When a W contact to Ga2AsP (110) is calculated with r²SCAN, the interface energy is 1.74 J/m². We ran r²SCAN+rVV10 on tetragonal Mn2Au (001) on a rhombohedral AgInO2 (01-12) substrate (remark: this method failed a lab check: work of separation) and found that its work of separation is 2.47 J/m². When face-centered cubic Pt (110) on an orthorhombic HfGeTe4 (010) substrate is calculated with r²SCAN+rVV10, the shortest distance across is 2.58 Å and the interface dipole is 1.13 eV. When a tetragonal MgSiAs2 (110)/tetragonal AgGaSe2 (110) stack, lattice match 2 is calculated with r²SCAN+rVV10 with HSE06 band edges (remark: this method missed its lab check), the valence offset (film less substrate) is 0.20 eV and the conduction offset (film less substrate) is 0.57 eV. We ran HSE06 on a tetragonal CdSnP2 (100)/tetragonal AlGaAs2 (001) [zincblende (100)] stack, lattice match 4 (remark: not checked against measurements) and found that its valence offset (film less substrate) is -0.18 eV and its conduction offset (film less substrate) is -0.74 eV. When monoclinic Hf2Te (100) on an orthorhombic Ag2SO4 (001) substrate is calculated with r²SCAN+rVV10, the shortest distance across is 2.14 Å and the interface dipole is -0.66 eV. When Pm-3m PrHg(111) on Pnma SrCaSi(001) is calculated with r²SCAN+rVV10, the shortest distance across is 2.74 Å and the interface dipole is 1.37 eV. When Imm2 Cu2SnTe3(010) on Pnma Ca2Ge(011) is calculated with r²SCAN+rVV10 (remark: this method failed a lab check: work of separation), the work of separation is 1.52 J/m². We ran r²SCAN with HSE06 band edges on a Lu contact to InAs (100) (remark: this method failed a lab check: a barrier's change between two contacts on one III–V crystal; this method failed a lab check: a barrier's change between two nitrides or other such compounds on Si or Ge) and found that its electron barrier is -0.69 eV and its hole barrier is 0.94 eV. We ran r²SCAN with HSE06 band edges on Zr3Ru on amorphous HfSiO4 (remark: a learned potential made the glass; doubtful) and found that its hole barrier is 4.876 eV. When P-6m2 WC(10-10) on P41212 TeO2(101) is calculated with r²SCAN+rVV10 with HSE06 band edges (remark: this method failed a lab check: a barrier's change between two metals on one substrate), the electron barrier is 1.93 eV and the hole barrier is 2.20 eV. We ran r²SCAN+rVV10 on a Sn (100) coating on MgWO4 (−111) and found that its spacing is 2.32 Å.